{"compound": "Mn diffusion along the coincidence interface of Cu(111) with two sheets of 2H-MoS2", "system": "19:12 surface unit cells, twist angle 6.6°, in-plane strain in MoS2 of -0.2% and -0.2%", "method": "r2SCAN+rVV10", "remark": "the same calculation in r2SCAN missed its lab check; an idealized interface", "Em of the Mn–vacancy complex on Cu sites, ∥ [-101] [eV]": 0.89, "Em of the Mn–vacancy complex on Cu sites, ∥ [1-21] [eV]": 0.89, "Mn interstitial(cy) migration barrier along [-101] [eV]": 1.06, "Mn interstitial(cy) migration barrier along [1-21] [eV]": 1.06}